At the level of a mean-field microkinetic model on r2SCAN+rVV10//rev-vdW-DF2 (worse than guessing on published processes), thermal ALD of TiSi2 on Si-terminated C49-TiSi2(021) (axes a < c < b) from TiCpCl3, then SiCl4, then H2 (doses: 10 Pa for 2 s then 100 Pa for 10 s then 100 Pa for 10 s, with 5 s purges) (remark: this model missed its lab check; the model has no sink for the precursor's carbon, so any that stays limits growth; no growth of TiSi2, with solid SiC favoured; that may be false, as this functional puts deposition too far uphill) shows a net Si growth per cycle at 400 °C of 0.00 atoms/nm² and a net Ti growth per cycle at 400 °C of 0.00 atoms/nm².